crystal  symmetry  system  theory  remark  top zone-centre optical mode [1/cm]
MoN2  Fd-3m  -  PET-MAD-S 1.6 (machine-learned potential)  without LO-TO splitting  1245
LuBrI2  P2_1/m  (010) biaxial strain, ε = +1.5%  rVV10  without LO-TO splitting  156
Si3CSn2  Imm2  (100) biaxial strain, ε = -1.5%  PET-OMAD-S (machine-learned potential)  without LO-TO splitting  550
Al2PdFe  P4/mmm  -  LDA  without LO-TO splitting  438
Pb5SeTe4  R-3m  -  GGA-PBEsol  without LO-TO splitting  130
Pb2Sc2STe4  R3m  -  rVV10  without LO-TO splitting  227
double perovskite CoFeLa2O6  R-3  -  GGA-PBEsol  without LO-TO splitting  597
BiSnAg  F-43m  -  r²SCAN  without LO-TO splitting  102
Al4YSr  I-4m2  -  SevenNet-0 (machine-learned potential)  without LO-TO splitting  362
AlInCu2S4  I-42m  [001] axis strained uniaxially by -4.5%  PET-OMAD-S (machine-learned potential)  without LO-TO splitting  442
ZnGa2SiAs4  I-42m  -  GGA-PBEsol  without LO-TO splitting  379
InAgAuY  F-43m  -  HSE  without LO-TO splitting  158
Bi2S3  R-3c  [0001] axis strained uniaxially by +1.6%  GGA-PBEsol  without LO-TO splitting  284
AlCoVLi  F-43m  (001) biaxial strain, ε = +2.4%  r²SCAN  without LO-TO splitting  521
InAuAg2  P4/mmm  -  PET-OMAD-S (machine-learned potential)  without LO-TO splitting  151
GaRbC2O6  R-3  -  SevenNet-0 (machine-learned potential)  without LO-TO splitting  1347